Calculations on Sn migration by the vacancy mechanism in PtAl2 [Fm-3m] (on Al's site, paired with a vacancy of Al) with optB86b-vdW on r2SCAN geometries (remark: not checked against measurements; activation energies built on it missed their lab check) yield a 3D migration barrier of 0.96 eV and a highest transition-state energy among the impurity hops, referenced to the ground-state impurity–vacancy complex of 0.96 eV.

With r2SCAN meta-GGA, we obtain for a freestanding 1.22-nm-thick (100)-oriented thin film of PtAl [#198] (10 atomic layers, Al/Pt termination on both surfaces, each cut 0.92 Å above the next Al/Pt layer, ordered O adlayer on the top surface at 4.2 atoms/nm², T = 300 K, transport along the higher-conductance in-plane <100> direction) (remark: not checked against measurements) a G_ball/W of 3.78 G₀/nm, a ballistic Landauer conductance per cross-sectional area G/A of 0.240 ×10¹⁵ S/m², a ratio of ballistic conductance per cross-sectional area to that of the bulk of 1.19, a conductivity relative to bulk at the same constant relaxation time of 0.818 and a fraction of the adsorbate-free film's ballistic conductance along the same lattice direction of 0.757.